{"compound": "rhombohedral CeMgPO", "space_group": "R-3m, no. 166", "method": "BEEF-vdW", "total magnetic moment per atom [μ_B/atom]": 0.2}